Q: What does r²SCAN give for a (001)-oriented surface of NiMg2Sc2 [#139] (ISPIN = 1)?
A: The workfunction is 3.22 eV.

Task: estimate the r2SCAN+rVV10 result for a (001)-oriented surface of HfY4N5 [#87].
Answer: workfunction 1.79 eV

Q: What does r²SCAN give for a (112)-oriented surface of CuCo2Y2 [#71]?
A: The workfunction is 3.34 eV.

Task: estimate the r²SCAN result for a (20-1)-oriented surface of Co2Tb3Ge4 [#12].
Answer: workfunction 3.19 eV

Task: estimate the r²SCAN result for a (10-1)-oriented surface of Ti6ON5 [#12].
Answer: workfunction 2.58 eV

Task: estimate the r²SCAN result for a (10-12)-oriented surface of Zr2HfN3 [#164].
Answer: workfunction 2.14 eV

Q: What does r²SCAN give for the (112) surface of YMg2Pt [Cmcm]?
A: The workfunction is 3.70 eV.

Task: estimate the r²SCAN result for a (20-21)-oriented surface of Ag3Pd2Sr [#191].
Answer: workfunction 3.60 eV

Task: estimate the r²SCAN result for a (001)-oriented surface of AgMg2Sc2 [#139].
Answer: workfunction 3.24 eV

Task: estimate the r²SCAN result for a (10-10)-oriented surface of Au6Pd [#166].
Answer: workfunction 5.13 eV

Q: What does r²SCAN give for a (101)-oriented surface of ζ-Fe2N-type W2C?
A: The workfunction is 4.43 eV.
When W2C (phase not stated) is measured, the work function is 4.58 eV (thermionic emission).

Q: What does r2SCAN+rVV10 give for the (001) surface of Ti3Nb2 [I4/mmm]?
A: The workfunction is 3.44 eV.

Task: estimate the r²SCAN result for a (0001)-oriented surface of RuO3 [#182].
Answer: workfunction 6.50 eV

Task: estimate the r²SCAN result for the (111) surface of NaAu4Cd2 [I4/mmm].
Answer: workfunction 4.16 eV

Q: What does r²SCAN give for a (21-31)-oriented surface of Eu3H [#193]?
A: The workfunction is 2.72 eV.

Task: estimate the r²SCAN result for a (110)-oriented surface of Al4FeMn3 [#123].
Answer: workfunction 4.52 eV

Task: estimate the r²SCAN result for the (411) surface of Nb4WSi3 [I4/mcm].
Answer: workfunction 4.16 eV

Task: estimate the r²SCAN result for a (110)-oriented surface of Al9Ir2La [#141].
Answer: workfunction 3.89 eV

Q: What does r²SCAN give for a (102)-oriented surface of Sn2Ni2Sm [#11] (ISPIN = 1)?
A: The workfunction is 4.09 eV.

Q: What does r²SCAN give for a (110)-oriented surface of Bi2NiTi4 [#140] (ISPIN = 1)?
A: The workfunction is 4.75 eV.

Q: What does r²SCAN give for a (170)-oriented surface of Ga2NiGd [#63]?
A: The workfunction is 3.21 eV.

Task: estimate the r²SCAN result for a (11-1)-oriented surface of AuPd4B [#12].
Answer: workfunction 4.97 eV

Task: estimate the RPBE result for a (102)-oriented surface of Zn5Pd4La2 [#69].
Answer: workfunction 3.63 eV

Task: estimate the r²SCAN result for a (102)-oriented surface of Ti3Hf2Ge4 [#14].
Answer: workfunction 4.12 eV

Q: What does r²SCAN give for a (001)-oriented surface of Co2PrAs2 [#139]?
A: The workfunction is 2.21 eV.

Q: What does r²SCAN give for a (100)-oriented surface of GaNb5Sb2 [#140]?
A: The workfunction is 4.18 eV.

Task: estimate the r²SCAN result for the (310) surface of CsCl-type LiPd [Pm-3m].
Answer: workfunction 3.58 eV

Task: estimate the PBEsol result for a (112)-oriented surface of NiScP [#62] (ISPIN = 1).
Answer: workfunction 3.94 eV

Q: What does r²SCAN give for the (112) surface of Ca5Au3 [I4/mcm]?
A: The workfunction is 2.75 eV.

Task: estimate the LDA result for the (100) surface of rock-salt LaSb [Fm-3m].
Answer: workfunction 4.08 eV

Task: estimate the r²SCAN result for a (11-20)-oriented surface of Al3NiHf2 [#166].
Answer: workfunction 4.24 eV

Q: What does r2SCAN+rVV10 give for a (010)-oriented surface of Gd2Te5 [#63]?
A: The workfunction is 4.97 eV.